First-principles data

| Crystal | Symmetry | System | Functional | Result |
|---|---|---|---|---|
| Sr₂SbBr | - | (001) slab, approx. thickness: 10 Å, orientation: {100} (parent cubic basis), substitution: P for outermost Sb | WC | calculated minimum vertical band gap 1.055 eV |
| hexagonal lanthanum oxysulphide | - | substitutional As on the S site, doped with 16.7% arsenic and biaxially strained by +3% in the (0001) plane | MS2 | total spin magnetic moment of the cell 1 Bohr magnetons; largest on-site spin moment 0.329 Bohr magnetons |
| ZrTl2Ga | Fmmm | - | PBEsol | bulk modulus 85 GPa |
| B19 TiPt | Pmma | Zr substituting for Ti, 25% Zr | SCAN | electronic density of states near the Fermi level (within about 0.4 eV) 0.776 states/eV per atom |
| ZrHf₂S₄Se₂ | C2 | freestanding sheet, 2L | LDA | E_vac − E_CBM 5.52 eV |
| Pt2Ge | I4/mmm | Sb substituting for Ge, 1 in 8 | r2SCAN+SOC | electronic density of states near the Fermi level (within about 0.4 eV) 0.275 states/eV per atom |
| ordered Hf₀.₅Ti₀.₅Se₂ | Imma | neutral F at an interstitial site, vs. pure elements, 24 atoms/cell | r2SCAN | defect formation energy -0.23 eV |
| strontium diiodide (SrI₂) | R3̄m | freestanding sheet, 3L | LDA | reciprocal of the direction-averaged inverse hole effective mass 3.774 mₑ |
| AgBiF4 | P4/mmm | - | WC | C11 143.4 GPa; C12 73.03 GPa |
| NiMnN₂ | I4̄2d | - | PBEsol | electronic density of states near the Fermi level (within about 0.4 eV) 0.691 states/eV per atom |
| BaPdGe3 | I4mm | - | HSE06 | electronic density of states near the Fermi level (within about 0.2 eV) 0.325 states/eV per atom |
| ordered Sn₀.₇₅Ge₀.₂₅C | P4̄3m | - | revTPSS | volume 15.1 A^3/atom |